DFT results

tetradymite-type Sb2SeTe2 in R-3m, Bi substituting for Sb, 1 in 14; r2SCAN+D3(BJ); unit-cell edge length a 4.208 angstrom; c-axis lattice parameter 30.57 angstrom; ⟨dNN⟩ (dopant site, 6-fold coordination) 3.044 angstrom; change in cell volume per atom 0.531 %